Calculated properties

formula	space group	system	experimental value	theory	result
TmPtIn	P-62m	-	-	r2SCAN meta-GGA	density 12.65 g/cm³; energy above competing phases -71 meV/atom; states at Fermi level 0.72 per eV per atom
GeSi2O6	C2	-	-	r2SCAN meta-GGA	volume 12.9 Å³/atom
Ac3Mg3Ni2Zn	P-62m	-	-	r2SCAN meta-GGA	net moment 0.00 μB/atom
Zn(aminopyrazine)(pyrazine)SiF6 at +0.6% strain	-	-	-	r²SCAN-D4 geometry with van der Waals radii	free diameter at the neck 3.08 Å
Sr3NiCu2(001) surface	C2/m	-	-	RPBE	barrier to splitting gaseous NH3 in RPBE 0.82 eV; barrier to splitting adsorbed NH3 in RPBE 1.26 eV; transition-state energy for splitting NH3 in RPBE 0.82 eV; adsorption energy of whole NH3 in RPBE -0.44 eV; energy of NH3's fragments side by side in RPBE -0.96 eV
Na2Po	Fm-3m	-	-	HSE06 hybrid DFT	calculated least direct gap 1.99 eV
NiSi2(010) surface	Pnnm	without spin polarization	NiSi2 (Fm-3m): work function 5.03 eV	r2SCAN meta-GGA	work function 4.53 eV
YCo2Si2	I4/mmm	-	-	DFT (PBE)	volume 14.7 Å³/atom